r2SCAN run on non-crystalline Ga-Zn oxide of metal composition Ga:Zn = 1:5, Zn atom (bonded to 5 O at 1.91 to 2.48 Å), non-defective cell, melt-quench realization 3 (remark: such values missed their lab check; a learned potential made the glass; the sign means little, as η is near 1) finished: nuclear quadrupole coupling constant C_Q of ⁶⁷Zn = 22.8 MHz, asymmetry η_Q of the quadrupole coupling tensor = 0.97